Computed values

1. β-Si₃N₄ (0001) slab with 6.0 surface NH₂ and 6.0 surface NH per square nanometer, etch step (*N)2Si(OH)2 + H2O(g) → (*N)Si(OH)3 + *NH (H2O breaking the Si-N back bond; once the site has reacted with 1 H2O; the site also has a dative bond to *NH2), surface area of 1.50 nm² per cell: RPBE//r2SCAN+rVV10 (remark: r2SCAN+rVV10 missed its lab check on barriers; a higher saddle may lie on the way; a lower path may exist) activation barrier (from the adsorbed state) 1.46 eV, transition-state energy (relative to the separated reactants) 1.20 eV
2. H/Ge(100)-(2×1) with H-Ge-Ge-H dimers, etch step (*Ge)2(*GeH)GeH + NH3(g) → (*Ge)2GeH(NH2) + *GeH2 (NH3 breaking the Ge-Ge dimer bond), simulation cell of 1.28 nm²: HSE06-D3(BJ)//r2SCAN+rVV10 (remark: r2SCAN+rVV10 missed its lab check on barriers) activation barrier (from the adsorbed state) 1.05 eV, transition-state energy (relative to the separated reactants) 0.84 eV, reverse barrier 0.50 eV, overall barrier (largest rise from any state to a later one) 1.05 eV